First-principles data

monoclinic ScNbVMo (Pm), uniaxial ε_[100] = +2.25%, ε⊥ = 0
functional: DFT-PBE
DOS near EF (about ±0.2 eV): 1.347 states/eV per atom
mean carrier speed at the Fermi energy: 2.642 10⁵ m/s
strain-induced change in total energy: 4.544 meV/atom
σ (uniaxial, tension positive): 3.796 GPa

VWN2 (Pmm2), -2.4% uniaxial strain along [001], other dimensions held
functional: PBE+rVV10L
DOS near EF (about ±0.2 eV): 0.464 states/eV per atom
mean carrier speed at the Fermi energy: 4.056 10⁵ m/s
strain-induced change in total energy: 11.77 meV/atom
σ (uniaxial, tension positive): -16.86 GPa